Computed values

reaction Ni(dmap)2(g) + 2 SiH3CH3(g) → NiSi2(s) + CH3N(CH3)CH2C(CH3)O(g) + CH3NCH2(g) + HCHO(g) + C2H2(g) + 5 H2(g) + 2 CH3(g), dmap: 1-dimethylamino-2-propoxide; rev-vdW-DF2 (remark: this method missed its lab check, putting depositions too far uphill); electronic reaction energy: 8.55 eV; reaction free energy with each gas at 1 bar (200 °C): 1.69 eV; reaction free energy with each gas at 1 bar (300 °C): 0.49 eV; reaction free energy with each gas at 1 bar (400 °C): -0.72 eV
net ALD reaction Mo(C6H6)2(g) + 2/3 Si3H8(g) → MoSi2(s) + 8/3 H2(g) + 2 C6H6(g); optB88-vdW//rev-vdW-DF2 (remark: this method missed its lab check, putting depositions too far uphill); electronic reaction energy: -3.10 eV; reaction free energy with each gas at 1 bar (200 °C): -4.80 eV; reaction free energy with each gas at 1 bar (300 °C): -5.13 eV; reaction free energy with each gas at 1 bar (400 °C): -5.46 eV